DFT results

compound & case & theory & remark & transition-state energy (relative to the separated reactants) [eV] & activation barrier (from the adsorbed state) [eV] \\
\hline
a-SiO$_{2}$ with an OH site density of 4.1 sites/nm² & reaction O-[C5H13O2Si]* + HfCp2Me2 → O-Hf(C5H5)2Me* + [C5H13O2Si]Me (HfCp2Me2 = bis(cyclopentadienyl)dimethylhafnium) at a full inhibitor layer of trimethoxy(propyl)silane (bound by Si(nPr)(OMe)3 + H* → SiC5H13O2* + CH4O; 2.8 per nm²), in-plane cell area 1.45 nm² & HSE06-D3(BJ)//r2SCAN+rVV10 & not checked against measurements; from a constrained structure, not a true saddle; one patch of a glass that a learned potential made; the slab has a lower form & 2.81 & 3.45 \\